Calculated properties

Q: What does hybrid DFT (HSE06) give for the B<sub>Si</sub>-S<sub>C</sub> associate in 4H-silicon carbide (4H polytype, charge 0, spin 1/2, on the hexagonal site of C and the hexagonal site of Si, about Cs symmetry, nucleus: C with 4 Si at 1.84 to 1.89 Å, 1.84 Å from the atom with the most spin) (remark: the cell is far too small for this state; sensitive to the k-mesh; rough, as it's sensitive to the k-mesh)?
A: The isotropic HFCC for ¹³C is 38.5 MHz and the axial component b of the carbon-13 hyperfine tensor (A∥ = a + 2b) is -0.59 MHz.

Task: estimate the hybrid DFT (HSE06) result for the Sn<sub>C</sub>-V<sub>C</sub> associate in cubic carbon (C) [Fd-3m, no. 227] (charge +1, spin 1/2, about C2h symmetry, nucleus: C with 4 C at 1.54 to 1.55 Å, 2.41 Å from the atom with the most spin, mean of 2 alike).
Answer: isotropic HFCC for ¹³C 12.3 MHz, axial component b of the carbon-13 hyperfine tensor (A∥ = a + 2b) 2.55 MHz, N↑ − N↓ in the atom's Voronoi cell 0.018 electrons, local s-channel spin population (PAW-sphere projection) 0.002 electrons and PAW-sphere p spin population of the atom 0.012 electrons